Calculations on a bilayer of α-In2Se3 (fourfold side down) in AbBcA BcCaB stacking (stacking order: bottom → top, anions: uppercase) with rev-vdW-DF2 in Quantum ESPRESSO on VASP's geometries (remark: not checked against measurements; rough, as the gap is nearly or fully closed; a layer's own planes slip at some shifts, so it may keep its form only by symmetry) yield an electrostatic potential jump from the vacuum below to the vacuum above of -1914.6 mV.

Calculations on parallel-stacked bilayer InSe in the AbbA BccB configuration (biaxial strain ε = +2%, site order: bottom to top, uppercase = anion) with HSE06-D3(BJ) on r²SCAN+rVV10 geometries (remark: not checked against measurements) yield an electrostatic potential jump from the vacuum below to the vacuum above of 11.8 mV.

With HSE06-D3(BJ) on r²SCAN+rVV10 geometries, we obtain for a 4-layer stack of WSe2 in AbA BcB CaC AcA stacking (sites lettered from the bottom, anions in capitals) (remark: not checked against measurements) an electrostatic potential jump from the vacuum below to the vacuum above of -91.2 mV and an out-of-plane 2D polarisation (positive upwards) of -0.808 pC/m.

With rev-vdW-DF2 in Quantum ESPRESSO on VASP's geometries, we obtain for a parallel bilayer of MoSe2 in AbA BcB stacking (sites lettered from the bottom, anions in capitals) (remark: not checked against measurements) an electrostatic potential jump from the vacuum below to the vacuum above of -51.7 mV.